crystal	space group	method	result
Ca<sub>2</sub>LaNi	Amm2, orthorhombic	r²SCAN	ħω_p 3.16 eV; r.m.s. Fermi speed 4.02 ×10⁵ m/s; λ × ρ<sub>0</sub> 20.9 ×10⁻¹⁶ Ω m²; ω<sub>p</sub>,min 2.15 eV; largest intraband plasma frequency 3.74 eV; ρλ product along the best axis 14.4 ×10⁻¹⁶ Ω m²
Y<sub>2</sub>ZnTiO<sub>6</sub>	P2<sub>1</sub>/c, monoclinic	r²SCAN	m*<sub>h</sub>,b 2.1 m_0; effective hole mass parallel to a 3.0 m_0; m<sub>h</sub>* (⊥ ab plane) 9.4 m_0
Cs<sub>2</sub>PdAuBr<sub>6</sub>	I4/mmm, tetragonal	r2SCAN+rVV10	density of electronic states at ε<sub>F</sub> 0.16 per eV per atom
SrNp<sub>4</sub>O<sub>12</sub>	C2/m, monoclinic	r²SCAN	magnetisation μ<sub>0M</sub> 0.16 T; spin polarization at E<sub>F</sub> 100 %
In<sub>3</sub>SnBr<sub>5</sub>	P2<sub>1</sub>2<sub>1</sub>2<sub>1</sub>, orthorhombic	r2SCAN+rVV10	heat of formation -0.76 eV/atom
Pr2MoB2O9	P-1	r²SCAN	Pugh's ductility index (B/G) 2.14; P-wave velocity V<sub>P</sub> 5.35 km s⁻¹; speed of sound (transverse waves) 2.87 km s⁻¹; average sound velocity 3.20 km s⁻¹; θ<sub>D</sub> 406 K; theoretical minimum κ<sub>L</sub> 1.1 W m-1 K-1
scheelite-type PrAsO<sub>4</sub>	-	r²SCAN	ΔE(VB1–VB2) 0.00 eV
Ba<sub>2</sub>Al<sub>7</sub>Ge	P-4m2, tetragonal	r²SCAN	density of electronic states at ε<sub>F</sub> 0.23 per eV per atom
MgCo<sub>2</sub>Ga	P4/mmm, tetragonal	r²SCAN	heat of formation 0.01 eV/atom
Cs<sub>4</sub>H<sub>2</sub>ClF	Imma, orthorhombic	r2SCAN+rVV10	average net Bader charge per Cs atom 0.82 e; average net Bader charge per H atom -0.76 e; average net Bader charge per Cl atom -0.84 e; average net Bader charge per F atom -0.89 e
FeBe<sub>12</sub>	I4/mmm, tetragonal	r²SCAN	heat of formation -0.01 eV/atom
CaZnOSe	Cmc2<sub>1</sub>, orthorhombic	r2SCAN + spin-orbit coupling	VB spin splitting 0.00 meV; linear-in-k valence-band spin-splitting parameter 0.11 eV Å; conduction band spin-splitting energy 0.00 meV; conduction-band spin-splitting coefficient α 0.06 eV Å
Cs<sub>2</sub>Gd<sub>4</sub>Cu<sub>4</sub>S<sub>9</sub>	C2/m, monoclinic	r²SCAN	heat of formation -1.61 eV/atom
CsB<sub>3</sub>H<sub>8</sub>	Cmcm, orthorhombic	r²SCAN	closest B–H contact distance 1.20 Å; closest Cs–H contact distance 2.98 Å
Ba<sub>4</sub>SrBi<sub>3</sub>O<sub>12</sub>	Im-3m, cubic	r²SCAN	closest Bi–O contact distance 2.04 Å; closest Sr–O contact distance 2.33 Å; closest Ba–O contact distance 3.09 Å
KPbMnBr6	P-31c	r2SCAN+U+rVV10	magnetisation μ<sub>0M</sub> 0.15 T